CH3O* on hfac-precovered Ir(211) (1.6 hfac/nm²), 1.82 nm² cell, hfac: hexafluoroacetylacetonate / optB88-vdW//rev-vdW-DF2 (remark: the same calculation in rev-vdW-DF2 missed its lab check on clean surfaces) / formation energy taking CH4(g), H2O(g) and H2(g) as reference states: 0.03 eV